Calculated properties

Calculations on Rb₃Na₂PuF₉ (space group P3̄m1) with r2SCAN+U yield a Bader partial charge averaged over Rb sites of 0.90 e, a Bader partial charge averaged over Na sites of 0.90 e, a Bader partial charge averaged over Pu sites of 2.71 e and a Bader partial charge averaged over F sites of -0.80 e. Calculations on BaCuAs₂ (space group Fmm2) with r²SCAN yield a Bader partial charge averaged over Ba sites of 1.31 e, a Bader partial charge averaged over Cu sites of 0.18 e and a Bader partial charge averaged over As sites of -0.74 e. With r²SCAN, we obtain for CaMg₄In₅ (space group P4/mmm) a Bader partial charge averaged over Ca sites of 1.31 e, a Bader partial charge averaged over Mg sites of 1.44 e and a Bader partial charge averaged over In sites of -1.41 e. With r2SCAN+rVV10, we obtain for HgIrBr6 (space group C2/m) a Bader partial charge averaged over Hg sites of 0.72 e, a Bader partial charge averaged over Ir sites of 0.82 e and a Bader partial charge averaged over Br sites of -0.26 e. Calculations on Na2Ag2CdCl6 (space group C2/m) with r²SCAN yield a Bader partial charge averaged over Na sites of 0.88 e, a Bader partial charge averaged over Ag sites of 0.63 e, a Bader partial charge averaged over Cd sites of 1.21 e and a Bader partial charge averaged over Cl sites of -0.71 e. Calculations on Y₃Mg₃Au₂Zn (space group P6̄2m) with r²SCAN yield a Bader partial charge averaged over Y sites of 1.62 e, a Bader partial charge averaged over Mg sites of 1.30 e, a Bader partial charge averaged over Au sites of -2.87 e and a Bader partial charge averaged over Zn sites of -3.04 e. Calculations on HfCuAu (space group P4/mmm) with r²SCAN yield a Bader partial charge averaged over Hf sites of 1.65 e, a Bader partial charge averaged over Cu sites of -0.46 e and a Bader partial charge averaged over Au sites of -1.18 e. Calculations on Ta₂VPtN (space group P4/mmm) with r²SCAN yield a Bader partial charge averaged over Ta sites of 1.43 e, a Bader partial charge averaged over V sites of 1.09 e, a Bader partial charge averaged over Pt sites of -2.00 e and a Bader partial charge averaged over N sites of -1.95 e. Calculations on C9H15NO8 (space group P21) with r2SCAN+rVV10 yield a Bader partial charge averaged over C sites of 0.74 e, a Bader partial charge averaged over H sites of 0.28 e, a Bader partial charge averaged over O sites of -1.22 e and a Bader partial charge averaged over N sites of -1.11 e. Calculations on K3AmO4 (space group P2/c) with r²SCAN yield a Bader partial charge averaged over K sites of 0.82 e, a Bader partial charge averaged over Am sites of 2.35 e and a Bader partial charge averaged over O sites of -1.21 e. Calculations on Rb2LiPaTe4 (space group P2/m) with r2SCAN+rVV10 yield a Bader partial charge averaged over Rb sites of 0.77 e, a Bader partial charge averaged over Li sites of 0.91 e, a Bader partial charge averaged over Pa sites of 1.93 e and a Bader partial charge averaged over Te sites of -1.10 e. With r²SCAN, we obtain for AgV₄Se₈ (space group C2/m) a Bader partial charge averaged over Ag sites of 0.43 e, a Bader partial charge averaged over V sites of 1.40 e and a Bader partial charge averaged over Se sites of -0.75 e. With r2SCAN+rVV10, we obtain for Sc7IrBr12 (space group R-3) a Bader partial charge averaged over Sc sites of 1.68 e, a Bader partial charge averaged over Ir sites of -3.02 e and a Bader partial charge averaged over Br sites of -0.73 e. Calculations on C₆H₈N₄O₄ (space group Cc) with r2SCAN+rVV10 yield a Bader partial charge averaged over C sites of 0.42 e, a Bader partial charge averaged over H sites of 0.33 e, a Bader partial charge averaged over O sites of -0.75 e and a Bader partial charge averaged over N sites of -0.54 e. Calculations on Mg5RhAu6 (space group Immm) with r²SCAN yield a Bader partial charge averaged over Mg sites of 1.63 e, a Bader partial charge averaged over Rh sites of -0.32 e and a Bader partial charge averaged over Au sites of -1.30 e. Calculations on Ag₄Ga (space group I4/m) with r²SCAN yield a Bader partial charge averaged over Ag sites of -0.07 e and a Bader partial charge averaged over Ga sites of 0.26 e. With r²SCAN, we obtain for Ti5Ga11 (space group P4mm) a Bader partial charge averaged over Ti sites of 1.07 e and a Bader partial charge averaged over Ga sites of -0.49 e. With r²SCAN, we obtain for La₂Fe₉Al (space group Cmmm) a Bader partial charge averaged over La sites of 1.33 e, a Bader partial charge averaged over Fe sites of -0.37 e and a Bader partial charge averaged over Al sites of 0.71 e. With r2SCAN+rVV10, we obtain for C15H12Cl4N4S4 (space group C2/c) a Bader partial charge averaged over C sites of 0.14 e, a Bader partial charge averaged over H sites of 0.09 e, a Bader partial charge averaged over N sites of -1.35 e, a Bader partial charge averaged over S sites of 1.00 e and a Bader partial charge averaged over Cl sites of -0.43 e. With r²SCAN, we obtain for YFe₃ (space group R3̄m) a Bader partial charge averaged over Y sites of 1.50 e and a Bader partial charge averaged over Fe sites of -0.50 e. Calculations on MgZr₂Cu₂ (space group P4/mbm) with r²SCAN yield a Bader partial charge averaged over Mg sites of 1.39 e, a Bader partial charge averaged over Zr sites of 1.18 e and a Bader partial charge averaged over Cu sites of -1.87 e. Calculations on TiMnAs₂ (space group P3̄m1) with r²SCAN yield a Bader partial charge averaged over Ti sites of 1.46 e, a Bader partial charge averaged over Mn sites of 0.91 e and a Bader partial charge averaged over As sites of -1.18 e. With r2SCAN+rVV10, we obtain for Sr2PdBi3 (space group Pmm2) a Bader partial charge averaged over Sr sites of 1.42 e, a Bader partial charge averaged over Pd sites of -0.80 e and a Bader partial charge averaged over Bi sites of -0.68 e. With r2SCAN+rVV10, we obtain for BaIn₆Bi₄ (space group P6̄m2) a Bader partial charge averaged over Ba sites of 1.29 e, a Bader partial charge averaged over In sites of 0.17 e and a Bader partial charge averaged over Bi sites of -0.57 e.